Crystal, Symmetry, System, Theory, Remark, Result
trigonal TaSn₂S₃Se₃, P3m1, "Br_{Se} center (site 1 of 3), 16.7% Br substitution", r2SCAN+D3(BJ), -, lattice constant a 3.648 Å; lattice constant c 18.41 Å; mean distance from the doped site to its 3 nearest neighbours 2.917 Å; change in volume per atom 1.316 %
monoclinic LaZnC, C2/m, "Cu_{Zn} center, 1 in every 8 substituted", HSE06, doubtful: it includes the strain energy of another functional's geometry, substitution energy 0.33 eV
monoclinic NaZnSO₄F, C2/c, -, r2SCAN+D4, -, computed widest gap near the Fermi level 5.375 eV; computed gap between filled and empty levels 5.375 eV
Ir2NiGe4, C2/m, "(110) surface, 10.1 Å film", HSE06, -, density of states within about 0.2 eV of the Fermi level 0.311 states/eV per atom
Au5Ag, P-6m2, "Ga substituting for Au (site 3 of 3), 2.22% Ga", r2SCAN, -, lattice constant a 2.892 Å; lattice constant c 14.50 Å; mean distance from the doped site to its 12 nearest neighbours 2.886 Å; change in volume per atom 0.042 %
Li3As, P63/mmc, "neutral Li interstitial, 24-atom cell", HSE06, doubtful, computed widest gap near the Fermi level 0.638 eV; net spin moment of the cell 0.500 μB; largest spin moment on one atom 0.012 μB
Ta3Nb8, C2/m, "neutral Ta-on-Nb antisite (next to 3 Nb and 5 Ta), 33-atom cell", r2SCAN+SOC, -, density of states within about 0.4 eV of the Fermi level 1.347 states/eV per atom
Pd2Ni2GeSi, P4mm, "neutral Si-on-Pd antisite (next to 4 Ge, 4 Ni, 4 Pd and 1 Si), 24-atom cell, from the pure elements", HSE06, doubtful: it includes the strain energy of another functional's geometry, defect formation energy 3.24 eV
monoclinic W₄MoS₇Se₃, Cm, "V_{W}× center (site 2 of 4), 30-atom cell, μi = μi(pure element)", HSE06, doubtful: it includes the strain energy of another functional's geometry, defect formation energy 6.29 eV
monoclinic BeP₂, P2₁/c, "(001) slab, film 3.4 angstroms in thickness", PET-OMAD-S (machine-learned potential), -, surface energy 0.92 J/m2
monoclinic KFeSSe, P2, "V_{Fe}× center (site 2 of 2), periodic cell with 48 atoms", r2SCAN, -, net spin moment of the cell 4 μB; largest spin moment on one atom 3.381 μB
tetragonal Ag₅InSn, P4/mmm, "V_{In}× center, 28-atom cell, μi = μi(pure element)", r2SCAN+SOC, doubtful: it includes the strain energy of another functional's geometry, defect formation energy 1.11 eV
triclinic MgLa₄N, P-1, "C_{N} center, 1 in every 6 substituted", r2SCAN, -, substitution energy 2.41 eV
Sc7Si2Te2, Imm2, "Ga substituting for Si, 1 in 6", HSE06, -, density of states within about 0.4 eV of the Fermi level 0.613 states/eV per atom
Ba6Au3SbAs2, Immm, -, PBEsol, doubtful, mean electronic relative permittivity 21.60; long-wavelength refractive index (mean over directions) 4.648
tetragonal MgHfIr₂, P4/mmm, "Zn_{Mg} center, 1 in every 8 substituted", SevenNet-0+D3(BJ) (machine-learned potential), -, substitution energy 0.36 eV
tetragonal CsRb₄Br₅, I4/mmm, "(110) slab, film 10.4 angstroms in thickness", vdW-DF-C09, doubtful: it includes the strain energy of another functional's geometry, surface energy 0.20 J/m2
tetragonal UBiTe, P4/nmm, "(100) slab, film 6.5 angstroms in thickness", r2SCAN, -, work function 4.26 eV
TaSn, P213, "(001) surface, 8.1 Å film", r2SCAN+SOC, -, work function 4.23 eV
orthorhombic SrCa₂PdAl₃Ge₂, Amm2, -, HSE06, -, energy of formation -0.64 eV/atom
hexagonal Ta₃VN₄, P-6m2, "(11-20) slab, film 4.3 angstroms in thickness", PBEsol+DMFT, -, computed band gap 0.00 eV
monoclinic BaSrCrO₄, P2₁/m, "(010) slab, film 11.5 angstroms in thickness", HSE06, -, computed band gap 3.08 eV
tetragonal TiGa, I4₁/amd, "(001) slab, film 9.6 angstroms in thickness", LDA, doubtful: it includes the strain energy of another functional's geometry, surface energy 1.61 J/m2
triclinic La₂W₂O₉, -, "Ta_{La} center (site 1 of 2), 1 in every 4 substituted", DSH, -, computed widest gap near the Fermi level 4.385 eV; computed gap between filled and empty levels 1.231 eV